Computed values

matlockite-type PmOCl; r2SCAN meta-GGA (remark: 4f levels left out); calculated direct band gap: 5.26 eV
CuRe2O8·4H2O (space group P-1); HSE06 hybrid DFT; calculated direct band gap: 4.80 eV; calculated E_g (with SOC): 4.75 eV
C24H20N4 (space group I-42m); r2SCAN+rVV10; calculated direct band gap: 2.89 eV
TmCuB5O10 (space group Ibam); HSE06 hybrid DFT (remark: 4f levels left out); calculated direct band gap: 4.62 eV
Rb2PbZrSe4 (space group P2/m); HSE06 hybrid DFT; calculated direct band gap: 1.14 eV; calculated E_g (with SOC): 0.93 eV; calculated E_g^dir (with SOC): 1.09 eV
C15H18FeLiN (space group P-1); HSE06 hybrid DFT; calculated direct band gap: 4.69 eV; calculated E_g (with SOC): 4.69 eV
C14H14CdN6O3S2 (space group C2/c); HSE06 hybrid DFT; calculated direct band gap: 4.00 eV; calculated E_g (with SOC): 3.99 eV
AgZnCo2F8 (space group Cmmm); HSE06 hybrid DFT; calculated direct band gap: 1.25 eV
Na2Zn3(SeO3)4 (space group C2/c); HSE06 hybrid DFT; calculated direct band gap: 5.25 eV; calculated E_g (with SOC): 5.12 eV
K2Pd3Se4 (space group Fddd); HSE06 hybrid DFT; calculated direct band gap: 1.62 eV; calculated E_g (with SOC): 1.45 eV
Cs4KH3F2 (space group Immm); HSE06 hybrid DFT; calculated direct band gap: 3.90 eV; calculated E_g (with SOC): 3.83 eV
Rb2CdBr2Cl2 (space group I4/mmm); HSE06 hybrid DFT; calculated direct band gap: 4.30 eV; calculated E_g (with SOC): 4.01 eV